Within GGA-PBEsol, lithium fluoride (remark: doubtful) is found to have a direction-averaged hole mass m_h (harmonic mean) of 2.290 m_e. A two-dimensional structure of gallium(II) sulfide was studied in r²SCAN+rVV10 (remark: doubtful), where its direction-averaged hole mass m_h (harmonic mean) equals 3.024 m_e. Within GGA-PBEsol, BaB2S4 [Cc] (+2.4% biaxial strain in the (100) plane, other dimensions held) is found to have a direction-averaged hole mass m_h (harmonic mean) of 1.943 m_e, an E_strain of 6.903 meV atom⁻¹ and an average of the two in-plane principal stresses (tension taken as positive) of 2.265 GPa. Within GGA-PBE, cubic silver metavanadate [Fd-3m, No. 227] is found to have a direction-averaged hole mass m_h (harmonic mean) of 0.777 m_e.